- near-interface hydrogen interstitial in a-SiO₂/ML-MoS₂, 0.4 Å into the monolayer MoS2 from interface 1, bonded to 1 O at charge +1, bonded to 1 S at charge -1, Fermi level at the VBM of monolayer MoS2, against H2 molecules: HISS (remark: one site in one model; its depth differs with its charge; not checked against measurements) formation energy of the defect with charge q = +1 -0.09 eV
- Si-terminated NiSi₂(111) with 10.4 Si per nm² preadsorbed plus adsorbed atomic H, supercell area of 1.15 nm²: rev-vdW-DF2 (remark: this method missed its lab check on clean surfaces) formation energy with H₂(g) as the reference state -0.56 eV, change in adsorption energy relative to the clean surface (positive = weaker binding) -0.27 eV
- interstitial F in amorphous In-Ga oxide (In:Ga = 2:1), mean over 4 sites with 1 In + 1 Ga around the defect's anion, Fermi level at the conduction band minimum, against ½F2: DFT-HSE06 (remark: a learned potential made the glass; not checked against measurements) formation energy at charge -1 -2.72 eV
- V_O in a-In-Sn-Zn-O (In:Sn:Zn = 1:1:1), mean over sites, E_F = E_c, versus ½O₂: HISS (remark: a learned potential made the glass; not checked against measurements) formation energy at charge +2 3.51 eV